Calculations on W2TeSe3 (R3m, #160) with r²SCAN yield a ρ_calc of 8.68 g/cm³, an energy relative to competing phases of 20 meV per atom and an energy of cohesion of 4.77 eV/atom.